Calculated properties

Q: What does r2SCAN+U give for FeZnNa4O6 in C2?
A: The ΔE_hull is 52 meV/atom and the calculated density is 3.97 g/cm^3.

Q: What does r²SCAN give for AlCo6Ge in P4/mmm?
A: The ε2^inter(0.5 eV) is 34, the ε2^inter(0.75 eV) is 22, the ε2^inter(1 eV) is 14, the ε2^inter(1.25 eV) is 23, the ε2^inter(1.5 eV) is 23 and the ε2^inter(2 eV) is 21.

Q: What does r²SCAN give for ZrNF (zirconium nitride fluoride) in R-3m?
A: The Vzz(Zr) is 3.29 ×10²¹ V/m², the EFG asymmetry parameter η at the Zr site is 0.00, the magnitude of e²qQ/h at the Zr site is 14.0 MHz, the highest-frequency Zr NQR line is 4.20 MHz, the Vzz(N) is -0.33 ×10²¹ V/m² and the EFG asymmetry parameter η at the N site is 0.00.

Task: estimate the r²SCAN result for PdSr2P2 in C2/m.
Answer: elastic stiffness constant C11 106 GPa, elastic stiffness constant C12 34.1 GPa, elastic stiffness constant C13 49.2 GPa, elastic stiffness constant C22 129 GPa, elastic stiffness constant C23 40.0 GPa and elastic stiffness constant C33 99.9 GPa

Q: What does r²SCAN give for ZrNbAs in Pnma?
A: The G-modulus is 92.8 GPa, the elastic modulus is 235 GPa, the Poisson ratio is 0.26, the calculated density is 7.85 g/cm^3, the modulus of hydrostatic compression is 166 GPa and the universal anisotropy index (5G_V/GR + KV/KR − 6) is 0.36.

Q: What does r2SCAN+U+rVV10 give for Mn3AgI8 in C2/m?
A: The formation energy from the elements is -0.66 eV/atom.

Q: What does r2SCAN+rVV10 give for Bi2La4N in I4/mmm?
A: The density of electronic states at εF is 0.57 per eV per atom.

Q: What does r2SCAN+U give for RbMnF4·H2O in C2/c?
A: The hole effective mass mh* at 2° to the [101] axis is 14 m₀ and the hole effective mass mh* at 13° to the [10−1] axis is 32 m₀.